Simulation summary

1. a-HfO2 (6.7 OH/nm²), reaction O-H* + HfCpCl3 → O-HfCl3* + CpH (HfCpCl3 = trichloro(cyclopentadienyl)hafnium) at a full inhibitor layer of (dimethylamino)trimethylsilane (bound by SiMe3(NMe2) + H* → SiC3H9* + C2H7N; 2.5 per nm²), 10 Pa gas pressure, 1.19 nm² cell: transition-state theory on rev-vdW-DF2//r²SCAN+rVV10 (remark: not checked against measurements; one patch of a glass that a learned potential made; with estimated vibrations) log10 of the rate constant of the reaction from the adsorbed state in s⁻¹ (250 °C) -5.3
2. clean Cu(111) surface, reaction [C8H17O3P]H* + HfCp(NMe2)3 → [C8H17O3P]Hf(C5H5)(NMe2)2* + HNMe2 (HfCp(NMe2)3 = (cyclopentadienyl)tris(dimethylamido)hafnium) at a full inhibitor layer of octylphosphonic acid (bound by OctPO3H2 → PC8H18O3* + ½ H2; 5.4 per nm²), 10 Pa gas pressure, 1.48 nm² cell: transition-state theory on optB88-vdW//r²SCAN+rVV10 (remark: not checked against measurements; from a constrained structure, not a true saddle; with estimated vibrations) log10 of the rate constant of the reaction from the adsorbed state in s⁻¹ (250 °C) -94.6
3. amorphous SiO2 with 4.1 OH per nm², reaction [C2H3O2]* + Ru(acac)3 → acac* + [C2H3O2]Ru(acac)2 (Ru(acac)3 = tris(acetylacetonato)ruthenium) at a full inhibitor layer of acetic acid (bound by AcOH + OH* → C2H3O2* + H2O; 3.4 per nm²), less one molecule per cell,, 1.45 nm² cell, gas at 10 Pa: transition-state theory on optB88-vdW//r²SCAN+rVV10 (remark: not checked against measurements; crowded by its periodic images; one patch of a glass that a learned potential made; the slab has a lower form; with estimated vibrations) log10 of the rate constant of the reaction from the adsorbed state in s⁻¹ (250 °C) -10.6
4. bare W(110), reaction Si(OH)(OtBu)3 → Si(OH)(OtBu)2* + OtBu* (Si(OH)(OtBu)3 = tris(tert-butoxy)(hydroxy)silane) at a full inhibitor layer of butanethiol (bound by BuSH → C4H9S* + ½ H2; 6.1 per nm²), 1.48 nm² cell, gas at 10 Pa: transition-state theory on rev-vdW-DF2//r²SCAN+rVV10 (remark: not checked against measurements; a surface atom is drawn up, over an unknown barrier; from a constrained structure, not a true saddle; with estimated vibrations) log10 of the rate constant of the reaction from the adsorbed state in s⁻¹ (250 °C) -114.3
5. bare TiN(100), reaction Mo(CO)6 → Mo(CO)5* + CO* at a full inhibitor layer of hexanethiol (bound by HexSH → C6H13S* + ½ H2; 5.6 per nm²), 1.78 nm² cell, gas at 10 Pa: transition-state theory on optB88-vdW//r²SCAN+rVV10 (remark: not checked against measurements; from a constrained structure, not a true saddle; its electronic state is in doubt; with estimated vibrations) log10 of the rate constant of the reaction from the adsorbed state in s⁻¹ (250 °C) -72.1
6. a-Al2O3 (7.2 OH/nm²), reaction [C6H5N]H* + InCp → [C6H5N]In* + CpH (InCp = (cyclopentadienyl)indium) at a full inhibitor layer of aniline (bound by aniline + OH* → C6H6N* + H2O; 4.5 per nm²), less one molecule per cell,, 10 Pa gas pressure, 1.11 nm² cell: transition-state theory on HSE06-D3(BJ)//r²SCAN+rVV10 (remark: not checked against measurements; one patch of a glass that a learned potential made; the slab has a lower form; with estimated vibrations) log10 of the rate constant of the reaction from the adsorbed state in s⁻¹ (250 °C) -0.8
7. bare Ru(0001), reaction [C11H26NSi]* + Hf(NMe2)4 → NMe2* + [C11H26NSi]Hf(NMe2)3* (Hf(NMe2)4 = tetrakis(dimethylamido)hafnium) at a full inhibitor layer of (dimethylamino)dimethyl(octyl)silane (bound by SiMe2(nOct)(NMe2) → SiC12H28N* + ½ H2; 1.9 per nm²), less one molecule per cell,, 1.57 nm² cell, gas at 10 Pa: transition-state theory on rev-vdW-DF2//r²SCAN+rVV10 (remark: not checked against measurements; from a constrained structure, not a true saddle; the reference layer relaxed to a lower form; with estimated vibrations) log10 of the rate constant of the reaction from the adsorbed state in s⁻¹ (250 °C) -16.2
8. bare β-Mo2N(001), reaction Hf(NMe2)4 → Hf(NMe2)3* + NMe2* (Hf(NMe2)4 = tetrakis(dimethylamido)hafnium), 10 Pa gas pressure, 1.44 nm² cell: transition-state theory on optB88-vdW//r²SCAN+rVV10 (remark: r2SCAN+rVV10 missed its lab check on sticking probabilities; its electronic state is in doubt; r2SCAN+rVV10's magnetism here may be an artefact; the saddle may be that of another motion; the slab has a lower form; with estimated vibrations) log10 of the rate constant of the reaction from the adsorbed state in s⁻¹ (250 °C) 5.9